Calculated properties

Task: estimate the one-shot HSE06 on r2SCAN+rVV10 orbitals and geometries result for a free-standing (001) film of 6 cation layers cut from polar orthorhombic (Pca21) Hf0.5Zr0.5O2 (polar axis c, Hf and Zr in alternate planes, at -3% biaxial strain, with 1 × (OH⁻ added on the positive face and H⁺ added on the negative face) per 25 Å² cell) (remark: not checked against measurements; sensitive to the arrangement of H; the k-mesh can miss a band edge).
Answer: electron affinity (from the bulk band edge, polarization's positive face) 1.68 eV and electron affinity (from the bulk band edge, polarization's negative face) 2.31 eV

Q: What does r2SCAN+rVV10 give for a free-standing (112) slab of tetragonal (P42/nmc) ZrO2 with 6 cation layers (indexed on a 3.6 × 3.6 × 5.2 Å cell, bare, held to its symmetry) (remark: not checked against measurements; keeps its phase only while its symmetry is held; the k-mesh can miss a band edge)?
A: The electron affinity (from the bulk band edge, mean of both faces) is 1.72 eV.

Task: estimate the HSE06 on r2SCAN+rVV10 geometries result for an isolated slab with 2 metal-atom layers built from bulk P21/c HfO2 in the (111) orientation (bare) (remark: not checked against measurements; the k-mesh can miss a band edge).
Answer: electron affinity (from the bulk band edge, mean of both faces) 2.40 eV